Compound, Space group, System, lab value, Theory, Remark, Result
trigonal WTiC2, "P31m, no. 157", -, -, PET-OMat-S (machine-learned potential), -, E_form -0.04 eV atom⁻¹
monoclinic Li4Zn4AsP3, "Cm, no. 8", -, -, MACE-MPA-0+D3(BJ) (machine-learned potential), -, isotropic shear modulus μ (Hill approximation) 35.63 GPa; modulus of elasticity (Hill average) 92.61 GPa; highest Γ-point phonon frequency of the simulation cell 361.9 1/cm; mixing energy relative to LiZnAs and LiZnP in the P63mc structure 2.320 meV atom⁻¹; isotropic Poisson ratio (VRH) 0.300; polycrystalline P-wave velocity 5.441 km/s
trigonal ZrPd2O6, "P-31m, no. 162", -, -, PBEsol+DMFT, -, maximum PM-phase persistent d-shell moment 0.000 Bohr magnetons; largest equal-time local magnetic moment of any d shell 1.100 Bohr magnetons
Ni3Ga, Pm-3m, -, -, mBEEF, -, electronic DOS in a window of about ±0.4 eV centered on the Fermi energy 0.568 states/eV per atom; spin polarisation near the Fermi level -51.13 %; max. atomic spin moment ms 0.374 Bohr magnetons
CdHg3S2Te2, R3m, -, -, DFT-PBEsol, -, cell volume per atom 29.7 Å^3/atom
rhombohedral NaBiSe2, "R-3m, no. 166", -, -, DFT-PBEsol, without LO-TO splitting, top zone-centre optical mode 166 1/cm
cubic Ti3Pt, "Pm-3n, no. 223", -, -, MS2, -, electronic DOS in a window of about ±0.2 eV centered on the Fermi energy 1.214 states/eV per atom
tetragonal Al3BP4, "P-4m2, no. 115", -, -, r2SCAN+rVV10, -, calculated smallest direct gap 1.218 eV
tetragonal Na2O, "P42/mnm, no. 136", -, "Na2O (Fm-3m): formation enthalpy -415.2 kJ/mol, or -1.434 eV/atom (298 K)", PBEsol+D3(BJ), -, E_form -1.33 eV atom⁻¹
tetragonal AuHg2AlS4, "I-42m, no. 121", -, -, SOGGA11-X, -, calculated smallest direct gap 2.763 eV
monoclinic Zn2HfO4, "C2/m, no. 12", -, -, DFT (r2SCAN), -, lattice parameter along the a axis 11.00 Å; b lattice parameter 3.239 Å; c 5.218 Å; ρ_calc 6.996 g/cm^3; mean NN distance 1.944 Å; lattice parameter β (conventional cell) 107.6 °
cubic Sc2AlTl, "Fm-3m, no. 225", -, -, DFT (LDA), -, compression modulus 84 GPa
tetragonal InRh2NiC, "P4/mmm, no. 123", -, -, vdW-DF-cx, -, E_form -0.10 eV atom⁻¹
wolframite-type ScTaO4, P2/c, -1% uniaxial strain along [010], -, GW (G0W0 from HSE06), -, calculated smallest direct gap 6.494 eV
tetragonal CaCdGa3, "I-4m2, no. 119", -, -, hybrid DFT (HSE06), -, calculated band gap 0.00 eV
VCoGe, P63/mmc, -0.8% biaxial strain in the (0001) plane, -, DFT (r2SCAN), -, frequency of the lowest Γ-point optical mode (negative values denote imaginary frequencies) 20.29 1/cm